## Sr2SnO4 in Pbam, No. 55
r2SCAN results
volume per atom: 14.8 Å3/atom

## NH4In4Br5 in P-4
r²SCAN+rVV10 results
calculated density: 4.66 g/cm^3
decomposition energy (negative if stable): 28 meV/atom
cohesive energy: 2.95 eV/atom

## InSiAsSe in R3m
r²SCAN+rVV10 results
volume per atom: 25.9 Å3/atom

## Lu3Cu6ScIn2O12 in C2/m, No. 12
r²SCAN+U results
bulk modulus B: 136 GPa